Formula	Symmetry	Case	Functional	Remark	Result
SnIn4	C2/m	biaxially strained by +1.5% in the (001) plane, cell otherwise fixed	r²SCAN	-	electronic DOS in a window of about ±0.2 eV centered on the Fermi energy 0.435 states/eV per atom; E_strain 3.629 meV atom⁻¹; average in-plane stress (σ_xx + σ_yy)/2 (tensile > 0) 1.389 GPa
ZrSi2C3	Pmm2	-	PET-MAD-S 1.6 (machine-learned potential)	-	lowest zone-center optical phonon frequency (negative if imaginary) 112.7 1/cm
Sc2PC	R-3m	-	MACE-MPA-0 (machine-learned potential)	-	compression modulus 130 GPa
AuZrBeLi	F-43m	-	r²SCAN	-	m_e* 0.99 m0
Ta2NbSb	P42/mmc	-	HSE	doubtful: it includes the strain energy of another functional's geometry	enthalpy of formation -0.31 eV atom⁻¹
Ti3Te4	R-3m	-	rVV10	-	enthalpy of formation -0.45 eV atom⁻¹
InGaAlP3	P3m1	-	PET-OMAD-S (machine-learned potential)	-	Hill-averaged shear modulus G_H 36.55 GPa; isotropic Young's modulus in the Voigt–Reuss–Hill (VRH) scheme 94.14 GPa; elastic constant C11 128.4 GPa; elastic constant C12 49.35 GPa; elastic constant C13 41.28 GPa; elastic constant C33 145.8 GPa
Cd5STe4	I-4	-	Stillinger-Weber (force field)	-	average volume per atom 32.0 Å³/atom